DFT results

formula & symmetry & case & theory & remark & result \\
\hline
β-Si3N4(0001) with 6.0 NH2 and 6.0 NH per nm² & - & band of the symmetric N-H stretch of weakly hydrogen-bonded NH2 bonded to Si (4 modes per cell) at the reacting site before the step N-H* + Hf(MeCp)2Me(OMe) → N-Hf(MeCp)2(OMe)* + CH4, 1.5 nm² cell & DFT-PBEsol & such values missed their lab check in r2SCAN+rVV10 & mean harmonic wavenumber weighted by IR intensity 3367 cm⁻¹ \\
silicon (001) (clean, 2x1 reconstruction) & - & band of the Si-C stretch of CH3 bonded to Si (mixed with the wag of SiH2 bonded to C and Ge; one mode per cell) at the reacting site after the step SiH3CH3(g) → SiH2CH3* + H* (at the two atoms of one dimer (bare Si and bare Ge)), 2.4 nm² cell & DFT-PBEsol & the product may have lower forms & ν̃_harm 697 cm⁻¹ \\
alpha-quartz silicon(IV) oxide & P3_221 & complex of C incorporated on the O sublattice and B incorporated on the Si sublattice, charge +1, C1 symmetry, local vibrational mode: the 4th highest of 4, shared by the defect's C and B, in a phonon gap & DFT (r2SCAN) & its lab check passed, but had no case like this & ν_harm 1018 cm⁻¹; ω_harm (defect B: ¹¹B → ¹⁰B) 1027 cm⁻¹; ω_harm (¹²C → ¹³C at the defect's C) 1003 cm⁻¹ \\
monoclinic hafnium(IV) oxide & P2_1/c & complex of Sr incorporated on the Hf sublattice and Si incorporated on the Hf sublattice, charge -2, C1 symmetry, local vibrational mode: the highest of 3, mainly a stretch of O-Si & RPBE at r2SCAN's lattice & its lab check passed, but had no case like this & ν_harm 966 cm⁻¹ \\